Simulation summary

rev-vdW-DF2 gives an ordered monolayer of the alcohol C12H26O (R-OH → RO* + H*, R = dodecyl, H* on a surface anion) on TiO2 (anatase, (101) surface, no adsorbates) (5.17 × 10¹⁴ molecules/cm², 2 per cell) (remark: protons moved, so the layer isn't quite the equation's product) a number of gauche defects in the tails of 0 per cell, an average number of molecule–surface bonds of 1 per molecule and a mean molecule–substrate oxygen–titanium bond distance of 2.07 Å.
rev-vdW-DF2 predicts that an ordered monolayer of the alcohol C8H18O (R-OH → RO* + ½ H2, R = octyl) on clean W(110) (4.72 × 10¹⁴ molecules/cm², 1 per cell) has a number of gauche defects in the tails of 0 per cell, an average number of molecule–surface bonds of 3 per molecule and a mean molecule–substrate oxygen–tungsten bond distance of 2.22 Å.
rev-vdW-DF2 gives an ordered monolayer of the phosphonic acid C12H27O3P (R-PO(OH)2 → RPO3H* + ½ H2, R = dodecyl) on clean Mo(110) (4.77 × 10¹⁴ molecules/cm², 1 per cell) a number of gauche defects in the tails of 0 per cell, an average number of molecule–surface bonds of 3 per molecule and a mean molecule–substrate oxygen–molybdenum bond distance of 2.27 Å.
rev-vdW-DF2 predicts that an ordered monolayer of the phosphonic acid C4H11O3P (R-PO(OH)2 → RPO3H* + ½ H2, R = butyl) on clean Cu(100) (5.26 × 10¹⁴ molecules/cm², 2 per cell) (remark: a proton has passed between the heads, so the equation gives their average form) has a number of gauche defects in the tails of 0 per cell, an average number of molecule–surface bonds of 2.5 per molecule and a mean molecule–substrate oxygen–copper bond distance of 2.03 Å.
rev-vdW-DF2 predicts that an ordered monolayer of the alcohol C4H10O (R-OH → RO* + H*, R = butyl, H* on a surface anion) on pristine (111) face of Cu2O (4.84 × 10¹⁴ molecules/cm², 3 per cell) (remark: a non-stoichiometric surface may be more stable; not every molecule is bonded to the surface; protons moved, so the layer isn't quite the equation's product; includes a rearrangement of the surface) has a number of gauche defects in the tails of 0 per cell, an average number of molecule–surface bonds of 0.67 per molecule and a mean molecule–substrate oxygen–copper bond distance of 1.94 Å.